formula, space group, method, wavelength of the reflectance dip [nm], reflectance at the dip minimum [%]
Fe₅NiRh₂, "I4/mmm, No. 139", r²SCAN, 620, 53